Calculated properties

Task: estimate the DFT (LDA) result for antipolar orthorhombic (Pbca) ZrO2 with Sc on 12.5% of the cation sites and compensating vacancies on 3.12% of the O sites (clamped to the polar phase's (111) plane at 0% biaxial strain, in its own lowest orientation, one quasi-random Zr28Sc4O62 cell) (remark: not checked against measurements).
Answer: short lattice constant of the pseudocubic cell 4.986 Å, intermediate pseudocubic lattice constant 5.057 Å and longest cell edge in the pseudocubic setting 5.171 Å